Simulation summary

rev-vdW-DF2 predicts that triclinic SnSi3As4S4 [P1] has a formation energy per atom of -0.29 eV per atom. PBEsol gives cubic MgNbRuAl [F-43m] an average volume per atom of 15.3 Å³ per atom. PBEsol gives tetragonal Ta3NbRu4 [I4/mmm] (-0.8% uniaxial strain along [110]) an average volume per atom of 15.5 Å³ per atom. PBEsol predicts that Sc3TaCo4 [P4/mmm] has a N(E) within ~0.2 eV of EF of 0.887 states/eV per atom.